First-principles data

Compound & Case & Theory & Result \\
\hline
the reactant complex of the gas-phase reaction Hf(CH3O)3Cp + Si(NH2)4 → Hf(CH3O)3(NH2) + Si(NH2)3(cyclo[CHCHCHCHCH]) & singlet; second reactant: a molecular model of an amino group; surface modeled: silicon nitride & ωB97X-D3(BJ) & Si-C distance (bond that the reaction forms) 4.71 Å; Si-C Mayer bond order (bond that the reaction forms) 0.00 \\
first transition state in the aqueous cleavage of the Si-C bond of Si(OH)3-CH3 (a cluster model of a low-k organosilicate) by water (helped by NH3) & 3 further explicit waters, etchant at 1 mol/L, associative path; at this point: Si-O forms and H transfer & B3LYP-D4/C-PCM & Si-C distance (bond to the leaving group) 1.880 Å; magnitude of the imaginary frequency 835 cm-1; Si-O distance (forming bond) 1.894 Å; angle between the forming bond and the bond to the leaving group 92 degrees \\
gaseous Si(tBu)Cl2⁻ & singlet, anion of: (tert-butyl)dichlorosilicon & ωB97X-D3(BJ) & Si-C distance (center to ligand) 1.963 Å; Si-Cl distance (center to ligand) 2.214 Å; C-Si-Cl angle 97 degrees; Cl-Si-Cl angle 98 degrees \\
transition state of the gas-phase reaction HfCp2Cl2 + SiH(NH2)3 → HfHCpCl2 + Si(NH2)3(cyclo[CHCHCHCHCH]) & singlet path; second reactant: a molecular model of a hydride on nitride; surface modeled: silicon nitride & ωB97X-D3(BJ) & Si-C distance (forming bond) 2.23 Å; Si-C Mayer bond order (forming bond) 0.51 \\
third transition state in the aqueous cleavage of the Si-C bond of Si(NH2)3-CH2SiH3 (a cluster model of SiCN) by acid hydrolysis with H3O⁺ & 3 further explicit waters, etchant at 1 mol/L, associative path; at this point: Si-C breaks and H transfer & B3LYP-D4/C-PCM & Si-C distance (bond to the leaving group) 2.749 Å; magnitude of the imaginary frequency 774 cm-1 \\
gaseous SiEtCl2 & name: dichloro(ethyl)silicon & ωB97X-D3(BJ) & Si-C distance (center to ligand) 1.873 Å; Si-Cl distance (center to ligand) 2.058 Å; C-Si-Cl angle 109 degrees; Cl-Si-Cl angle 108 degrees \\
the product complex of the gas-phase ligand exchange Mo(CH2CHCH2)Cp(CO)2 + Si2H6 → MoHCp(CO)2 + CH2CHCH2SiH2SiH3 & singlet & ωB97X-D3(BJ) & Si-C distance (bond that the reaction forms) 1.91 Å; Si-C Mayer bond order (bond that the reaction forms) 1.02 \\
activated complex through which Al(CH₃)₂Cl and SiH₂Cl₂ exchange ligands in the gas phase to form Al(CH₃)Cl₂ and SiH₂ClCH₃ & singlet reaction channel & ωB97X-D3(BJ) & Si-C distance (forming bond) 2.20 Å; Si-C Mayer bond order (forming bond) 0.61 \\